Crystal, Space group, System, Method, Remark, Result
Sr6CaSn(BO3)6, R-3, hole-type charge carriers, HSE06+SOC, "The holes are so heavy that they may hop rather than move in bands, which the calculation assumes", Seebeck coefficient at 300 K and a carrier concentration of 1e+18 cm⁻³ 782 uV/K; Seebeck coefficient at 300 K and a carrier concentration of 1e+19 cm⁻³ 583 uV/K; Seebeck coefficient at 300 K and a carrier concentration of 1e+20 cm⁻³ 385 uV/K; Seebeck coefficient at 300 K and a carrier concentration of 1e+21 cm⁻³ 190 uV/K
CuAuGa2S4, I-4, hole-type charge carriers, r²SCAN+SOC, "The undoped crystal's own electrons and holes change the coefficient by 10 μV/K or more up to 10¹⁹ per cm³ at 900 K, and the second set's often at heavier doping and lower temperature too. Those values hang on the gap, and on giving electrons and holes the same relaxation time. r2SCAN usually makes a gap too narrow. HSE06 gives these bands a gap of 1.59 eV", Seebeck coefficient at 300 K and a carrier concentration of 1e+18 cm⁻³ 537 uV/K; Seebeck coefficient at 300 K and a carrier concentration of 1e+19 cm⁻³ 345 uV/K; Seebeck coefficient at 300 K and a carrier concentration of 1e+20 cm⁻³ 183 uV/K; Seebeck coefficient at 300 K and a carrier concentration of 1e+21 cm⁻³ 78 uV/K
BaAlSiH, P3m1, electron transport, r²SCAN+SOC, "The undoped crystal's own electrons and holes change the coefficient by 10 μV/K or more up to 10¹⁸ per cm³ at 900 K, and the second set's often at heavier doping and lower temperature too. Those values hang on the gap, and on giving electrons and holes the same relaxation time. r2SCAN usually makes a gap too narrow. HSE06 gives these bands a gap of 1.18 eV", Seebeck coefficient at 300 K and a carrier concentration of 1e+18 cm⁻³ -554 uV/K; Seebeck coefficient at 300 K and a carrier concentration of 1e+19 cm⁻³ -356 uV/K; Seebeck coefficient at 300 K and a carrier concentration of 1e+20 cm⁻³ -165 uV/K; Seebeck coefficient at 300 K and a carrier concentration of 1e+21 cm⁻³ -37 uV/K
BiInS3, P2_1/m, hole-type charge carriers, r²SCAN+SOC, "The undoped crystal's own electrons and holes change the coefficient by 10 μV/K or more up to 10¹⁸ per cm³ at 900 K, and the second set's often at heavier doping and lower temperature too. Those values hang on the gap, and on giving electrons and holes the same relaxation time. r2SCAN usually makes a gap too narrow. HSE06 gives these bands a gap of 1.39 eV", Seebeck coefficient at 300 K and a carrier concentration of 1e+18 cm⁻³ 661 uV/K; Seebeck coefficient at 300 K and a carrier concentration of 1e+19 cm⁻³ 463 uV/K; Seebeck coefficient at 300 K and a carrier concentration of 1e+20 cm⁻³ 266 uV/K; Seebeck coefficient at 300 K and a carrier concentration of 1e+21 cm⁻³ 86 uV/K
SrAgSeF, P4/nmm, hole-type charge carriers, r²SCAN+SOC, -, Seebeck coefficient at 300 K and a carrier concentration of 1e+18 cm⁻³ 545 uV/K; Seebeck coefficient at 300 K and a carrier concentration of 1e+19 cm⁻³ 348 uV/K; Seebeck coefficient at 300 K and a carrier concentration of 1e+20 cm⁻³ 168 uV/K; Seebeck coefficient at 300 K and a carrier concentration of 1e+21 cm⁻³ 68 uV/K
ordered Mg0.75Zn0.25O, P4/mmm, hole-type charge carriers, r²SCAN+SOC, -, Seebeck coefficient at 300 K and a carrier concentration of 1e+18 cm⁻³ 608 uV/K; Seebeck coefficient at 300 K and a carrier concentration of 1e+19 cm⁻³ 410 uV/K; Seebeck coefficient at 300 K and a carrier concentration of 1e+20 cm⁻³ 212 uV/K; Seebeck coefficient at 300 K and a carrier concentration of 1e+21 cm⁻³ 44 uV/K
CdAl4P4Se, R3m, hole-type charge carriers, r²SCAN+SOC, -, Seebeck coefficient at 300 K and a carrier concentration of 1e+18 cm⁻³ 466 uV/K; Seebeck coefficient at 300 K and a carrier concentration of 1e+19 cm⁻³ 270 uV/K; Seebeck coefficient at 300 K and a carrier concentration of 1e+20 cm⁻³ 97 uV/K; Seebeck coefficient at 300 K and a carrier concentration of 1e+21 cm⁻³ 43 uV/K
TbCoSi3, I4mm, hole-type charge carriers, r²SCAN+SOC, "The undoped crystal's own electrons and holes change the coefficient by 10 μV/K or more up to 10²¹ per cm³ at 300 K, up to 10²¹ at 600 K and up to 10²¹ at 900 K, and the second set's often at heavier doping and lower temperature too. Those values, of which some even have their sign reversed, hang on the overlap, and on giving electrons and holes the same relaxation time", Seebeck coefficient at 300 K and a carrier concentration of 1e+18 cm⁻³ 1 uV/K; Seebeck coefficient at 300 K and a carrier concentration of 1e+19 cm⁻³ 1 uV/K; Seebeck coefficient at 300 K and a carrier concentration of 1e+20 cm⁻³ 1 uV/K; Seebeck coefficient at 300 K and a carrier concentration of 1e+21 cm⁻³ 2 uV/K
Sr2Zn2O2SeS, P3m1, electron transport, r²SCAN+SOC, -, Seebeck coefficient at 300 K and a carrier concentration of 1e+18 cm⁻³ -333 uV/K; Seebeck coefficient at 300 K and a carrier concentration of 1e+19 cm⁻³ -152 uV/K; Seebeck coefficient at 300 K and a carrier concentration of 1e+20 cm⁻³ -47 uV/K
ordered In0.5Al0.5N, I-42d, hole-type charge carriers, HSE06+SOC, -, Seebeck coefficient at 300 K and a carrier concentration of 1e+18 cm⁻³ 589 uV/K; Seebeck coefficient at 300 K and a carrier concentration of 1e+19 cm⁻³ 396 uV/K; Seebeck coefficient at 300 K and a carrier concentration of 1e+20 cm⁻³ 232 uV/K; Seebeck coefficient at 300 K and a carrier concentration of 1e+21 cm⁻³ 117 uV/K
AgBiSeS, P6_3mc, electron transport, HSE06+SOC, -, Seebeck coefficient at 300 K and a carrier concentration of 1e+18 cm⁻³ -346 uV/K; Seebeck coefficient at 300 K and a carrier concentration of 1e+19 cm⁻³ -163 uV/K; Seebeck coefficient at 300 K and a carrier concentration of 1e+20 cm⁻³ -60 uV/K
Ba5P2O2, Ima2, electrons, r²SCAN+SOC, -, Seebeck coefficient at 300 K and a carrier concentration of 1e+18 cm⁻³ -382 uV/K; Seebeck coefficient at 300 K and a carrier concentration of 1e+19 cm⁻³ -196 uV/K; Seebeck coefficient at 300 K and a carrier concentration of 1e+20 cm⁻³ -71 uV/K; Seebeck coefficient at 300 K and a carrier concentration of 1e+21 cm⁻³ -38 uV/K
CsNa2Be6(BO3)5, C2, electrons, HSE06+SOC, -, Seebeck coefficient at 300 K and a carrier concentration of 1e+18 cm⁻³ -421 uV/K; Seebeck coefficient at 300 K and a carrier concentration of 1e+19 cm⁻³ -229 uV/K; Seebeck coefficient at 300 K and a carrier concentration of 1e+20 cm⁻³ -77 uV/K
BiInTe, Pnma, hole-type charge carriers, r²SCAN+SOC, "The undoped crystal's own electrons and holes change the coefficient by 10 μV/K or more up to 10¹⁹ per cm³ at 600 K and up to 10²⁰ at 900 K, and the second set's often at heavier doping and lower temperature too. Those values, of which some even have their sign reversed, hang on the gap, and on giving electrons and holes the same relaxation time. r2SCAN usually makes a gap too narrow. HSE06 gives these bands a gap of 0.37 eV", Seebeck coefficient at 300 K and a carrier concentration of 1e+18 cm⁻³ 463 uV/K; Seebeck coefficient at 300 K and a carrier concentration of 1e+19 cm⁻³ 277 uV/K; Seebeck coefficient at 300 K and a carrier concentration of 1e+20 cm⁻³ 119 uV/K; Seebeck coefficient at 300 K and a carrier concentration of 1e+21 cm⁻³ 27 uV/K
Mg2SiO4, Fd-3m, electron transport, HSE06+SOC, -, Seebeck coefficient at 300 K and a carrier concentration of 1e+18 cm⁻³ -375 uV/K; Seebeck coefficient at 300 K and a carrier concentration of 1e+19 cm⁻³ -187 uV/K; Seebeck coefficient at 300 K and a carrier concentration of 1e+20 cm⁻³ -55 uV/K
Pd2P2O7, C2/c, hole-type charge carriers, HSE06+SOC, "The holes are so heavy that they may hop rather than move in bands, which the calculation assumes", Seebeck coefficient at 300 K and a carrier concentration of 1e+18 cm⁻³ 785 uV/K; Seebeck coefficient at 300 K and a carrier concentration of 1e+19 cm⁻³ 586 uV/K; Seebeck coefficient at 300 K and a carrier concentration of 1e+20 cm⁻³ 388 uV/K; Seebeck coefficient at 300 K and a carrier concentration of 1e+21 cm⁻³ 188 uV/K